Task: estimate the r²SCAN result for the triclinic intermetallic Pd$_{5}$Au$_{4}$Ag$_{2}$(010) surface [P$\bar{1}$] (4.8 Å film) (remark: doubtful).
Answer: density of states within about 0.2 eV of the Fermi level 0.748 states/eV per atom

Task: estimate the r²SCAN+D3(BJ)-ATM result for a neutral Na vacancy (next to 6 Se) in NaZnSeH [R-3m] (32-atom cell, from the pure elements).
Answer: defect formation energy 3.15 eV

Q: What does HISS give for Pt substituting for Li in Cs2LiPO4 [Cmc21] (1 in 4)?
A: The theoretical gap between filled and empty levels is 3.284 eV, the net spin moment of the cell is 1 μB and the largest spin moment on one atom is 0.649 μB.

Task: estimate the r²SCAN result for the orthorhombic intermetallic Ca$_{3}$Pt$_{2}$Au(100) surface [Cmmm] (4.9 Å film).
Answer: density of states within about 0.2 eV of the Fermi level 0.210 states/eV per atom

Task: estimate the HSE06 result for tetragonal LiPbTeF [P4/nmm].
Answer: theoretical band gap 1.76 eV

Q: What does PBEsol give for tetragonal Hf$_{3}$NbCN$_{2}$ [I4mm]?
A: The bulk modulus is 237 GPa.

Q: What does r²SCAN+D3(BJ) give for the tetragonal intermetallic MgTiZn(100) surface [P4/nmm] (7.9 Å film)?
A: The density of states within about 0.2 eV of the Fermi level is 0.742 states/eV per atom.

Q: What does PET-OMat-S (machine-learned potential) give for monoclinic intermetallic ScAu$_{8}$Ga$_{2}$ [C2/m]?
A: The energy of formation is -0.31 eV/atom.

Q: What does PET-OMat-S (machine-learned potential) give for Cu substituting for Fe in FeCo2Ga [Fm-3m] (1 in 8)?
A: The substitution energy is 0.72 eV.

Q: What does PBEsol give for the (101) surface of BaRh2Ge2 [I4/mmm] (3.9 Å film) (remark: doubtful)?
A: The density of states within about 0.2 eV of the Fermi level is 0.631 states/eV per atom.

Q: What does r²SCAN give for Ti3Al [P63/mmc]?
A: The lattice constant a is 5.749 Å and the lattice constant c is 4.629 Å.
In the lab, it shows a = 5.77, c = 4.62 Å (DO19).

Task: estimate the HISS result for the hexagonal BaCdOS(11$\bar{2}$0) surface [P6$_{3}$mc] (4.2 Å film).
Answer: ionization energy 5.55 eV

Q: What does MEAM (force field) give for rhombohedral intermetallic CoNi$_{5}$Al$_{9}$ [R3]?
A: The transverse speed of sound in a polycrystal is 3.455 km/s and the elastic Debye temperature is 476.7 K.

Task: estimate the HSEsol result for the hexagonal intermetallic MnCuGa(11$\bar{2}$0) surface [P$\bar{6}$m2] (6.1 Å film).
Answer: theoretical band gap 0.00 eV

Q: What does r²SCAN give for a neutral Zr vacancy defect (Vac$_{\mathrm{Zr}}$) (8-fold site) in monoclinic lanthanum zirconium niobium oxide LaZr$_{2}$NbO$_{8}$ [C2] (24-atom cell)?
A: The mean outward shift of the defect site's first shell of neighbours is 0.402 Å and the largest shift of a host atom is 1.169 Å.

Q: What does MS0 give for monoclinic barium iridium oxide Ba$_{3}$IrO$_{6}$ [C2/m]?
A: The theoretical band gap is 0.29 eV.

Q: What does HSE06 give for the tetragonal barium strontium scandium oxide BaSr$_{2}$Sc$_{2}$O$_{6}$(101) surface [I4/mmm] (12.0 Å film)?
A: The ionization energy is 5.22 eV.

Q: What does HSE06 give for In-site Cd (Cd$_{\mathrm{In}}$) in rhombohedral indium aluminum phosphide InAl$_{3}$P$_{4}$ [R3m] (1 in 4)?
A: The theoretical gap between filled and empty levels is 0.000 eV.

Task: estimate the HSE06 result for Cr-site Mg (Mg$_{\mathrm{Cr}}$) (site 1 of 2) in rhombohedral scandium vanadium chromium oxide ScVCr$_{2}$O$_{6}$ [R3] (1 in 8) (remark: doubtful).
Answer: theoretical widest gap near the Fermi level 1.268 eV

Q: What does r²SCAN give for the (10-10) surface of Nb2PtGa3 [P63/mmc] (13.4 Å film)?
A: The density of states within about 0.2 eV of the Fermi level is 0.509 states/eV per atom.

Task: estimate the r²SCAN+rVV10 result for a neutral Sn interstitial (Sn$_{\mathrm{i}}$) in monoclinic lead cadmium tin selenide PbCdSn$_{2}$Se$_{4}$ [Pm] (32-atom cell, from the pure elements) (remark: doubtful: the cells may differ in a second way, such as a distortion that only some of them made, so their differences needn't come from the stated change).
Answer: defect formation energy 1.21 eV

Task: estimate the r²SCAN+rVV10+SOC result for Nb-site Zr (Zr$_{\mathrm{Nb}}$) in hexagonal niobium telluride Nb$_{3}$Te$_{4}$ [P6$_{3}$/m] (1 in 12) (remark: doubtful: it includes the strain energy of another functional's geometry).
Answer: substitution energy -1.06 eV

Task: estimate the r²SCAN result for the tetragonal SrAc$_{2}$S$_{2}$H$_{4}$(100) surface [I4/mmm] (6.2 Å film).
Answer: surface energy 1.00 J/m2

Q: What does MVS give for monoclinic BiSbTe$_{2}$O$_{7}$ [C2] (remark: doubtful)?
A: The hole mass (harmonic mean over directions) is 1.612 m_e.